the 180° domain wall on (010) in polar orthorhombic (Pca21) ZrO2 (with the tetragonal pattern kept and the polar layers shifted by half a cell, at +2% biaxial strain across the polar axis) was studied in HSE06 on r2SCAN+rVV10 geometries (remark: not checked against measurements), where its DW motion barrier for a uniform one-step displacement of the whole wall, O confined to its cation tetrahedron equals 7.8 mJ/m².